non-polar orthorhombic (Pbcn) Hf0.5Zr0.5O2 with Y on 6.25% of the cation sites and Ta on 6.25% of the cation sites (stress-free, one quasi-random Hf14Zr14Y2Ta2O64 cell) was studied in r2SCAN (remark: not checked against measurements), where its short lattice constant of the pseudocubic cell equals 4.957 Å, its second-longest pseudocubic lattice parameter equals 5.234 Å and its longest pseudocubic axis equals 5.741 Å.
indium-doped Hf₀.₅Zr₀.₅O₂, monoclinic P21/c polymorph, 18.8% cation-site substitution, 4.69% of O sites vacant as compensation (unstressed, disorder represented by a single Hf₁₃Zr₁₃In₆O₆₁ quasirandom cell) was studied in LDA (remark: not checked against measurements), where its short lattice constant of the pseudocubic cell equals 5.118 Å, its second-longest pseudocubic lattice parameter equals 5.139 Å and its longest pseudocubic axis equals 5.260 Å.
monoclinic (P21/c) HfO2 with Al on 6.25% of the cation sites and F on 3.12% of the anion sites (stress-free, one quasi-random Hf30Al2O62F2 cell) was studied in r²SCAN+rVV10 (remark: not checked against measurements), where its short lattice constant of the pseudocubic cell equals 5.085 Å, its second-longest pseudocubic lattice parameter equals 5.131 Å and its longest pseudocubic axis equals 5.286 Å.
Within LDA, ZrO₂, antipolar o-phase (Pbca), La on 6.25% of cation sites, 1.56% of O sites vacant for charge compensation and another 1.56% of O sites vacant without compensation (unstressed, disorder represented by a single Zr₃₀La₂O₆₂ quasirandom cell) (remark: not checked against measurements) is found to have a short lattice constant of the pseudocubic cell of 5.006 Å, a second-longest pseudocubic lattice parameter of 5.068 Å and a longest pseudocubic axis of 5.232 Å.
monoclinic (P21/c) HfO2 with In on 12.5% of the cation sites and compensating vacancies on 3.12% of the O sites (stress-free, one quasi-random Hf28In4O62 cell) was studied in HSE06 (remark: not checked against measurements), where its short lattice constant of the pseudocubic cell equals 5.155 Å, its second-longest pseudocubic lattice parameter equals 5.167 Å and its longest pseudocubic axis equals 5.318 Å.
vacancy-compensated Bi-doped ZrO₂ in the antipolar Pbca structure, 18.8% Bi on cation sites, 4.69% V_O on O sites (unstressed, disorder represented by a single Zr₂₆Bi₆O₆₁ quasirandom cell) was studied in r²SCAN+rVV10 (remark: not checked against measurements), where its short lattice constant of the pseudocubic cell equals 5.077 Å, its second-longest pseudocubic lattice parameter equals 5.176 Å and its longest pseudocubic axis equals 5.340 Å.
m-Hf₀.₂₅Zr₀.₇₅O₂ (P21/c) (unstressed, disorder represented by a single Zr₂₄Hf₈O₆₄ quasirandom cell) was studied in PBEsol, where its short lattice constant of the pseudocubic cell equals 5.120 Å, its second-longest pseudocubic lattice parameter equals 5.202 Å and its longest pseudocubic axis equals 5.289 Å.
Ba-doped tetragonal (P42/nmc) Hf₀.₅Zr₀.₅O₂ with Ba on 6.25% of cation sites and compensating vacancies on 3.12% of O sites (epitaxially strained to the (111) plane of the polar phase at +2% biaxial strain, in its own lowest-energy orientation, single Hf₁₅Zr₁₅Ba₂O₆₂ SQS) was studied in LDA (remark: not checked against measurements; the tetragonal cell is distorted, and is tetragonal only on average), where its short lattice constant of the pseudocubic cell equals 5.095 Å, its second-longest pseudocubic lattice parameter equals 5.142 Å and its longest pseudocubic axis equals 5.175 Å.
Within r2SCAN, monoclinic (P21/c) HfO2 with Gd on 6.25% of the cation sites, Sc on 6.25% of the cation sites and compensating vacancies on 3.12% of the O sites (stress-free, one quasi-random Hf28Gd2Sc2O62 cell) (remark: not checked against measurements) is found to have a short lattice constant of the pseudocubic cell of 5.154 Å, a second-longest pseudocubic lattice parameter of 5.186 Å and a longest pseudocubic axis of 5.307 Å.
Within HSE06, P21/c-phase Hf₀.₂₅Zr₀.₇₅O₂ with an uncompensated oxygen-vacancy concentration of 4.69% of oxygen sites (unstressed, disorder represented by a single Zr₂₄Hf₈O₆₁ quasirandom cell) (remark: not checked against measurements) is found to have a short lattice constant of the pseudocubic cell of 5.140 Å, a second-longest pseudocubic lattice parameter of 5.190 Å and a longest pseudocubic axis of 5.302 Å.
Within LDA, In/Nb co-doped tetragonal ZrO₂ (P42/nmc) with 3.12% In and 3.12% Nb on the cation sites (unstressed, disorder represented by a single Zr₃₀InNbO₆₄ quasirandom cell) (remark: not checked against measurements) is found to have a short lattice constant of the pseudocubic cell of 5.032 Å, a second-longest pseudocubic lattice parameter of 5.033 Å and a longest pseudocubic axis of 5.120 Å.
Within r²SCAN+rVV10, P42/nmc tetragonal Hf₀.₅Zr₀.₅O₂ containing 6.25% tin on the metal sites (epitaxially strained to the (001) plane of the polar phase at -2% biaxial strain, in its own lowest-energy orientation, single Hf₁₅Zr₁₅Sn₂O₆₄ SQS) (remark: not checked against measurements; the tetragonal cell is distorted, and is tetragonal only on average) is found to have a short lattice constant of the pseudocubic cell of 4.936 Å, a second-longest pseudocubic lattice parameter of 5.150 Å and a longest pseudocubic axis of 5.246 Å.
antipolar orthorhombic (Pbca) HfO₂ co-doped with 6.25 cat.% Gd and 6.25 cat.% Nb (unstressed, disorder represented by a single Hf₂₈Gd₂Nb₂O₆₄ quasirandom cell) was studied in r²SCAN+rVV10 (remark: not checked against measurements), where its short lattice constant of the pseudocubic cell equals 5.010 Å, its second-longest pseudocubic lattice parameter equals 5.065 Å and its longest pseudocubic axis equals 5.231 Å.
Within PBEsol, monoclinic (P21/c) HfO2 with Gd on 6.25% of the cation sites and compensating vacancies on 1.56% of the O sites (clamped to the polar phase's (001) plane at -2% biaxial strain, in its own lowest orientation, one quasi-random Hf30Gd2O63 cell) (remark: not checked against measurements) is found to have a short lattice constant of the pseudocubic cell of 4.935 Å, a second-longest pseudocubic lattice parameter of 5.142 Å and a longest pseudocubic axis of 5.382 Å.
monoclinic (P21/c) Hf0.5Zr0.5O2 with Lu on 6.25% of the cation sites and compensating vacancies on 1.56% of the O sites (stress-free, one quasi-random Hf15Zr15Lu2O63 cell) was studied in r²SCAN+rVV10 (remark: not checked against measurements), where its short lattice constant of the pseudocubic cell equals 5.132 Å, its second-longest pseudocubic lattice parameter equals 5.203 Å and its longest pseudocubic axis equals 5.295 Å.
Ca-doped tetragonal (P42/nmc) Hf₀.₅Zr₀.₅O₂ with Ca on 6.25% of cation sites and compensating vacancies on 3.12% of O sites (epitaxially strained to the (111) plane of the polar phase at 0% biaxial strain, in its own lowest-energy orientation, single Hf₁₅Zr₁₅Ca₂O₆₂ SQS) was studied in PBEsol (remark: not checked against measurements; the tetragonal cell is distorted, and is tetragonal only on average), where its short lattice constant of the pseudocubic cell equals 5.086 Å, its second-longest pseudocubic lattice parameter equals 5.097 Å and its longest pseudocubic axis equals 5.171 Å.